DFT results

clean p(2×2)-reconstructed Si(100) surface with asymmetric (buckled) dimers after uptake of 6.8 Cl atoms/nm², removal of one surface atom as SiCl4(g), 1.18 nm² cell / RPBE//r2SCAN+rVV10 (remark: not checked against measurements; an upper bound) / minimum removal energy over the sites sampled, any ligands coming from the surface 4.31 eV
initially bare Cu(110), after adsorbing 5.6 F per nm², removal of one surface atom as CuF(g), 0.72 nm² cell / RPBE//r2SCAN+rVV10 (remark: not checked against measurements; an upper bound) / minimum removal energy over the sites sampled, any ligands coming from the surface 2.81 eV
Si0.5Ge0.5(100)-(2×1), with one H on each dimer atom, after replacing 4.9 H per nm² by I, removal of one surface atom as SiI(g), 1.23 nm² cell / rev-vdW-DF2//r2SCAN+rVV10 (remark: not checked against measurements; an upper bound; one random arrangement of the alloy) / minimum removal energy over the sites sampled, any ligands coming from the surface 4.77 eV